Computed values

DFT-r2SCAN run on monoclinic Cu2MgSiSeS3 in No. 8 finished: calculated density = 3.80 g/cc, energy relative to competing phases = 15 meV/atom, cohesive energy Ec = 3.99 eV per atom
DFT-r2SCAN run on K2NiF4-type Ca2GeO4 finished: calculated density = 4.42 g/cc, energy relative to competing phases = 99 meV/atom, cohesive energy Ec = 5.48 eV per atom; vs experimental value: density 4.42 g/cm³ (K2NiF4 type, 298 K, X-ray density, X-ray powder diffraction)
r2SCAN+rVV10 run on monoclinic Zn2InBi5 in No. 8 finished: calculated density = 9.34 g/cc, cohesive energy Ec = 2.24 eV per atom, electronic density of states at the Fermi level N(EF) = 0.38 per eV per atom
DFT-r2SCAN run on HoPdSn in Pnma finished: calculated density = 9.95 g/cc, energy relative to competing phases = 10 meV/atom, electronic density of states at the Fermi level N(EF) = 0.41 per eV per atom
DFT-r2SCAN run on cubic ordered Mg0.75Zn0.25Se in No. 215 finished: calculated density = 3.71 g/cc, energy relative to competing phases = 16 meV/atom, cohesive energy Ec = 3.39 eV per atom
r2SCAN+rVV10 run on monoclinic PbTi3O7 in No. 11 finished: calculated density = 5.80 g/cc, energy relative to competing phases = -4 meV/atom, cohesive energy Ec = 6.47 eV per atom; vs experimental value: density 5790 kg/m³ (monoclinic)
r2SCAN+rVV10 run on orthorhombic KZr2Te6 in No. 38 finished: calculated density = 5.82 g/cc, energy relative to competing phases = -8 meV/atom, cohesive energy Ec = 4.07 eV per atom, electronic density of states at the Fermi level N(EF) = 0.13 per eV per atom
DFT-r2SCAN run on tetragonal Sc3Cu2Ga in No. 123 finished: calculated density = 5.23 g/cc, energy relative to competing phases = 13 meV/atom, cohesive energy Ec = 4.19 eV per atom, electronic density of states at the Fermi level N(EF) = 0.63 per eV per atom
DFT-r2SCAN run on orthorhombic Ca3Bi2O7 in No. 36 finished: calculated density = 6.10 g/cc, energy relative to competing phases = 64 meV/atom, cohesive energy Ec = 4.72 eV per atom, electronic density of states at the Fermi level N(EF) = 0.21 per eV per atom
DFT-r2SCAN run on hexagonal CaCu2Ga3 in No. 191 finished: calculated density = 6.30 g/cc, energy relative to competing phases = 18 meV/atom, cohesive energy Ec = 3.41 eV per atom, electronic density of states at the Fermi level N(EF) = 0.24 per eV per atom
DFT-r2SCAN run on orthorhombic ZrOsSi in No. 62 finished: calculated density = 10.58 g/cc, energy relative to competing phases = 5 meV/atom, cohesive energy Ec = 7.07 eV per atom, electronic density of states at the Fermi level N(EF) = 0.13 per eV per atom
r2SCAN+rVV10 run on orthorhombic Y3SbTe2 in No. 71 finished: calculated density = 6.11 g/cc, energy relative to competing phases = 5 meV/atom, cohesive energy Ec = 5.01 eV per atom, electronic density of states at the Fermi level N(EF) = 0.47 per eV per atom
DFT-r2SCAN run on monoclinic ordered Cd0.125Zn0.875O in No. 8 finished: calculated density = 5.89 g/cc, energy relative to competing phases = 27 meV/atom, cohesive energy Ec = 3.69 eV per atom
DFT-r2SCAN run on orthorhombic Sr3(BO3)2 in No. 58 finished: calculated density = 3.95 g/cc, energy relative to competing phases = 59 meV/atom, cohesive energy Ec = 6.18 eV per atom
DFT-r2SCAN run on monoclinic PtSnBi in No. 10 finished: calculated density = 11.48 g/cc, energy relative to competing phases = 73 meV/atom, cohesive energy Ec = 4.07 eV per atom, electronic density of states at the Fermi level N(EF) = 0.48 per eV per atom
DFT-r2SCAN run on monoclinic Ti3Nb2Mo in No. 11 finished: calculated density = 6.93 g/cc, energy relative to competing phases = 22 meV/atom, cohesive energy Ec = 5.43 eV per atom, electronic density of states at the Fermi level N(EF) = 1.07 per eV per atom